Simulation summary

DFT-HSE06 run on pyrite-type MgSe2 finished: lattice thermal conductivity along a at 300 K by the Boltzmann equation in HSE06 = 6.40 W/(m K), lattice thermal conductivity along b at 300 K by the Boltzmann equation in HSE06 = 6.40 W/(m K), lattice thermal conductivity along c at 300 K by the Boltzmann equation in HSE06 = 6.40 W/(m K), free path beyond which half of the heat is carried at 300 K by the Boltzmann equation in HSE06 = 36.0 nm, mean lattice thermal conductivity with one isotope of each element at 300 K by the Boltzmann equation in HSE06 = 6.81 W/(m K), share of the heat-carrying phonons' scattering that is by four-phonon collisions in HSE06 at 300 K = 8.9 %
DFT-HSE06 run on chalcopyrite MgSiAs2 in I-42d finished: lattice thermal conductivity along a at 300 K by the Boltzmann equation in HSE06 = 19.98 W/(m K), lattice thermal conductivity along b at 300 K by the Boltzmann equation in HSE06 = 19.98 W/(m K), lattice thermal conductivity along c at 300 K by the Boltzmann equation in HSE06 = 19.94 W/(m K), free path beyond which half of the heat is carried at 300 K by the Boltzmann equation in HSE06 = 228.5 nm, mean lattice thermal conductivity with one isotope of each element at 300 K by the Boltzmann equation in HSE06 = 20.20 W/(m K), share of the heat-carrying phonons' scattering that is by four-phonon collisions at 300 K by the Boltzmann equation in HSE06 = 10.8 %